DFT results

| Formula | Symmetry | Case | Theory | Work function Φ [eV] |
|---|---|---|---|---|
| La5Sb3 | P6_3/mcm | (10-11) face, terminated by half a plane of La over Sb, La, LaSb, La, Sb, 2 La and Sb | r2SCAN+rVV10 | 2.88 |
| GaCrSnO6 | P4_2nm | (100) face, terminated by 3 O over GaCrSn | r2SCAN | 6.91 |
| ZrRhGa | P-62m | (11-21) face, terminated by 2 Rh over 2 Zr | r2SCAN | 4.12 |
| Mg2Ir5GeB2 | P4/mbm | (100) face, terminated by B over Ir | r2SCAN | 5.17 |
| Co2Ni7 | P-31m | (0001) face, terminated by 3 Ni over Co2Ni | r2SCAN | 4.85 |
| YPd | Cmcm | (110) face, terminated by Pd over Y | r2SCAN | 3.86 |
| Sc4AsTe3 | Cmmm | (201) surface, ending in Sc over Sc2AsTe3 | r2SCAN | 3.39 |
| L12 trititanium aluminide | - | (110) face, terminated by half a plane of TiAl over 2 Ti | r2SCAN | 4.08 |
| DyPdZn | P-62m | (10-10) face, terminated by DyPdZn over Zn | r2SCAN | 3.39 |
| Zr5Sn3B | P6_3/mcm | (0001) face, terminated by Zr2B over Zr3Sn3 | r2SCAN | 2.81 |
| full-Heusler Ni2ZrGa | - | (110) face, terminated by Ni2ZrGa over Ni2ZrGa | r2SCAN | 3.86 |
| BiFeOTe2 | P1 | (001) face, terminated by Te over Fe | r2SCAN | 5.06 |